La<sub>2</sub>HfTaO<sub>7</sub>F (space group P-1) by DFT-HSE06 -> enthalpy of formation -3.56 eV per atom
BaLaPt<sub>4</sub> (space group F-43m) by DFT-r2SCAN -> enthalpy of formation -0.98 eV per atom
TlI-type AgCl (space group Cmcm) by rev-vdW-DF2 -> enthalpy of formation -0.51 eV per atom [experiment: AgCl (cubic, Fm-3m): formation enthalpy = -127 kJ/mol (298 K)]
TlDyTe2 (space group R-3m) by r2SCAN+rVV10 -> enthalpy of formation -1.24 eV per atom
Na<sub>3</sub>Ba<sub>2</sub>Th<sub>3</sub>F<sub>18</sub> (space group Im-3m) by DFT-r2SCAN -> enthalpy of formation -4.04 eV per atom
Li<sub>4</sub>CaMg<sub>4</sub> (space group I4/mmm) by DFT-r2SCAN -> enthalpy of formation -0.02 eV per atom
Ni<sub>9</sub>Zn<sub>2</sub>Ga<sub>6</sub>Al (space group P6/mmm) by DFT-r2SCAN -> enthalpy of formation -0.34 eV per atom
ordered Hg<sub>0.5</sub>Cd<sub>0.5</sub>BeTe<sub>2</sub> (space group I-4) by DFT-r2SCAN -> enthalpy of formation -0.40 eV per atom